First-principles data

compound, symmetry, case, theory, result
AlSbO4 (aluminum antimonate), "Cmcm, orthorhombic", -, GW (G0W0@HSE06), computed minimum direct band gap 4.222 eV
BeHgZn2S4, "R3m, rhombohedral", -, DFT-r2SCAN, cell volume per atom 19.7 Å3/atom
YNiP, "P6_3/mmc, hexagonal", -, TPSS, DOS near EF (about ±0.2 eV) 0.476 states/eV per atom
HfTiSn2, "P4/mmm, tetragonal", lattice parameters set to HfTiAl2 values, DFT-PBEsol, ρλ figure of merit for basal-plane transport 11.63 10⁻¹⁶ Ω m²; ρλ along the c-axis 11.76 10⁻¹⁶ Ω m²
BeZn2S3, "Imm2, orthorhombic", -, DD-PBE0, computed VBM–CBM gap 4.36 eV
RbK3Na2As2, P3m1, -1% uniaxial strain along [11-20], DFT-HSE06, "computed minimum direct band gap 0.676 eV; strain energy per atom 0.310 meV atom⁻¹; uniaxial stress (+ tensile, − compressive) -0.297 GPa"
AuS (gold monosulfide), "C2/m, monoclinic", (100) plane strained biaxially by -2.25%, r2SCAN+D3(BJ), strain energy per atom 5.775 meV atom⁻¹; ⟨σ∥⟩ (tension positive) -1.888 GPa
Sc5InN6, "Pmmm, orthorhombic", -, SevenNet-0 (machine-learned potential), ΔEf -1.59 eV per atom